Calculated properties

We ran r²SCAN with half a core hole on an O atom (neighbours Ga at 1.89 Å (which has 5 O), Zn at 2.05 Å (4 O), Zn at 2.10 Å (5 O), In at 2.19 Å (4 O)) in a-InGaZnO4 cooled at a rate of 3 × 10¹² K/s (pristine, quenched model 7, 1 eV broadening, energies calibrated against the measured ZnO peak) (remark: such values missed their lab check; a learned potential made the glass) and found that its onset of the O K-edge absorption (where the cross-section reaches 0.25 Mb) is 531.45 eV, its centroid of the O K-edge absorption (over 528 to 548 eV) is 538.80 eV, its peak energy of the O K-edge absorption (1st of 3 peaks) is 535.0 eV, its peak energy of the O K-edge absorption (2nd of 3 peaks) is 536.8 eV and its peak energy of the O K-edge absorption (3rd of 3 peaks) is 542.5 eV.
We ran rev-vdW-DF2 on an ordered monolayer of the alcohol C10H5F17O (R-OH → RO* + H*, R = 1H,1H,2H,2H-perfluorodecyl, H* on a surface anion) on wurtzite ZnO, clean (10-10) surface (1.99 molecules/nm², 1 per cell) (remark: this kind of calculation missed its lab check) and found that its monolayer thickness (from the uncoated surface's top atom to the molecules', not counting H) is 9.0 Å.
We ran DFT-r2SCAN on the (Ca_Al–C_N) defect complex in w-AlN (ground-state structure at each charge state q) (remark: the pair may not be bound; not checked against measurements) and found that its lowest principal value of the elastic dipole (positive if it expands the crystal) (charge -2, Fermi level at the valence band top) is 1.8 eV, its middle principal value of the elastic dipole (positive if it expands the crystal) (charge -2, Fermi level at the valence band top) is 34.4 eV and its highest principal value of the elastic dipole (positive if it expands the crystal) (charge -2, Fermi level at the valence band top) is 34.4 eV.
We ran r²SCAN on r²SCAN+rVV10 geometries on a surface Ti atom (bonded to 5 O, and to Cl of the adsorbate; 1.6 Å below the adsorbate-free surface's top heavy atom) beside intact adsorbed MoO2Cl2 on hydroxylated anatase TiO2(001) surface (4.7 terminal OH/nm²) (0.78 nm⁻² coverage) (remark: the real surface's full reconstruction is left out) and found that its Bader charge of Ti (ground state) is 2.29 e and its Bader charge of Ti (with the core hole, counting its charge) is 2.09 e.
We ran PBEsol on HSE06 geometries on vanadium at the Si position adjacent to Cl at the C position in 4H-SiC (4H polytype, charge 0, spin 1, on the quasi-cubic site of C and the quasi-cubic site of Si, about Cs symmetry, nucleus: Si with 4 C at 1.84 to 1.90 Å, 3.17 Å from the atom with the most spin, mean of 2 alike) and found that its net spin on the atom (in its Voronoi cell) is 0.010 electrons.
We ran RPBE//r²SCAN+rVV10 on the reaction O-H* + AlEt3 → O-AlEt2* + C2H6 (first ligand exchange) on hydroxylated hexagonal La2O3(0001) at a coverage of 10.0 OH per nm² (in-plane supercell area 1.20 nm²) (remark: r2SCAN+rVV10 missed its lab check on barriers) and found that its activation barrier (from the adsorbed state) is 0.82 eV, its transition-state energy (relative to the separated reactants) is -0.01 eV and its reverse barrier (from the adsorbed products) is 2.15 eV.
When the (Ta_Hf–In_Hf) defect complex in monoclinic HfO2 (#14) (charge -1, spin 1/2, about C1 symmetry, nucleus: Ta with 7 O at 2.01 to 2.23 Å, part of the defect and with the most spin) is calculated with DFT-HSE06 (remark: transition-metal guests' couplings missed their lab check; much of the isotropic part may be the PAW potential's error; the PAW potential made test molecules' isotropic parts too large; the orbital term is left out, and may be large; the isotropic part lacks core polarization; in a test radical the isotropic part was over 25% off the all-electron value), the principal ¹⁸¹Ta hyperfine value (smallest in size) is -298 MHz, the principal ¹⁸¹Ta hyperfine value (middle in size) is -505 MHz and the principal ¹⁸¹Ta hyperfine value (largest in size) is -567 MHz.
When a Zn atom (bonded to 3 O; to 4 O without the defect; 2.25 Å from the defect) at an O vacancy holding two H (charge +2; as one H on metal and a hydroxyl; the missing O was bonded to 4 Zn; nearest metals Zn at 1.9 Å, Zn at 1.9 Å, Zn at 2.3 Å, Zn at 2.9 Å and Zn at 3.1 Å) in a-Ga-Zn-O (cation ratio Ga:Zn = 1:5) is calculated with LAK on r²SCAN geometries (remark: such values missed their lab check; a learned potential made the glass), the quadrupole coupling C_Q of ⁶⁷Zn is 52.4 MHz.